Calculated properties

Within GGA-PBEsol, a free-standing 2D crystal of Hf<sub>4</sub>TiSe<sub>10</sub> (in-plane ε<sub>xx</sub> = ε<sub>yy</sub> = +2%) is found to have a VBM depth below vacuum of 5.53 eV. Within GGA-PBE, a free-standing 2D crystal of PbSnO<sub>2</sub> (in-plane ε<sub>xx</sub> = ε<sub>yy</sub> = +0.8%) is found to have a VBM depth below vacuum of 4.60 eV. Within GGA-PBE, a free-standing 2D crystal of WMoSe<sub>4</sub> is found to have a VBM depth below vacuum of 5.18 eV. Within HSE03, a free-standing 2D crystal of SnBiGaSe<sub>4</sub> (in the SnBiSbSe<sub>4</sub> lattice) (remark: doubtful) is found to have a VBM depth below vacuum of 5.73 eV. A free-standing 2D crystal of MoSeTe (+3% uniaxial strain along the shortest lattice vector, other dimensions fixed) was studied in LAK (remark: doubtful), where its VBM depth below vacuum equals 4.83 eV. Within PBE+D3, an atomically thin sheet of ordered Mg₀.₅Cd₀.₅Cl₂ (using the MgZnCl₄ cell parameters) is found to have a VBM depth below vacuum of 7.96 eV. A free-standing 2D crystal of Sb<sub>2</sub>SeTe<sub>2</sub> (uniaxial strain of -0.75% parallel to the shortest primitive vector) was studied in GGA-PBEsol (remark: doubtful), where its VBM depth below vacuum equals 4.90 eV. A free-standing 2D crystal of HfSn<sub>3</sub>Se<sub>6</sub>S<sub>2</sub> was studied in PBE0@PBE, where its VBM depth below vacuum equals 6.96 eV. A free-standing 2D crystal of BiSbSeTe<sub>2</sub> (in-plane ε<sub>xx</sub> = ε<sub>yy</sub> = +0.5%) was studied in GGA-PBEsol (remark: doubtful), where its VBM depth below vacuum equals 5.05 eV. A free-standing 2D crystal of bismuth trisulfide was studied in HSEsol, where its VBM depth below vacuum equals 6.40 eV. Within HSE06@PBE, a free-standing 2D crystal of ZrSnS<sub>4</sub> (in-plane uniaxial ε = +1.5%, ⊥ shortest lattice translation) is found to have a VBM depth below vacuum of 7.11 eV. A sheet of As4Se4BrClI2 (+0.75% uniaxial strain along a shortest lattice vector) was studied in GGA-PBE, where its VBM depth below vacuum equals 5.32 eV. A free-standing 2D crystal of W<sub>2</sub>SeTe<sub>3</sub> was studied in GGA-PBE (remark: doubtful), where its VBM depth below vacuum equals 4.89 eV. Within rSCAN, a free-standing 2D crystal of In<sub>2</sub>GaSe<sub>3</sub> is found to have a VBM depth below vacuum of 6.17 eV. A free-standing 2D crystal of Ge<sub>5</sub>SiP<sub>6</sub> (in-plane ε<sub>xx</sub> = ε<sub>yy</sub> = +1.2%) was studied in GGA-PBEsol, where its VBM depth below vacuum equals 5.71 eV. A free-standing 2D crystal of Hf<sub>6</sub>S<sub>10</sub>TeSe (in-plane ε<sub>xx</sub> = ε<sub>yy</sub> = +1%) was studied in GGA-PBE, where its VBM depth below vacuum equals 5.78 eV. A sheet of Mn2AsPS6 was studied in GGA-PBEsol (remark: doubtful), where its VBM depth below vacuum equals 4.87 eV. A free-standing 2D crystal of cobalt diiodide was studied in rSCAN (remark: doubtful), where its VBM depth below vacuum equals 6.02 eV. A free-standing 2D crystal of Sn<sub>2</sub>Ge<sub>2</sub>S<sub>3</sub>Te was studied in rev-vdW-DF2 (remark: doubtful), where its VBM depth below vacuum equals 4.76 eV. Within rev-vdW-DF2, a free-standing 2D crystal of GeSc<sub>2</sub>Se<sub>4</sub> (in-plane ε<sub>xx</sub> = ε<sub>yy</sub> = -0.75%) (remark: doubtful) is found to have a VBM depth below vacuum of 5.29 eV. Within r²SCAN, a free-standing 2D crystal of Ge<sub>2</sub>Sc<sub>2</sub>S<sub>5</sub> is found to have a VBM depth below vacuum of 6.16 eV. Within HSE, a free-standing 2D crystal of PtSeTe (remark: doubtful) is found to have a VBM depth below vacuum of 6.04 eV. Within DFT-LDA, a sheet of Ga2SeS (-0.5% biaxial strain in its plane) (remark: doubtful) is found to have a VBM depth below vacuum of 6.29 eV. A free-standing 2D crystal of SnSiS<sub>2</sub>Se<sub>2</sub> (in-plane ε<sub>xx</sub> = ε<sub>yy</sub> = +1.5%) was studied in r²SCAN (remark: doubtful), where its VBM depth below vacuum equals 6.46 eV.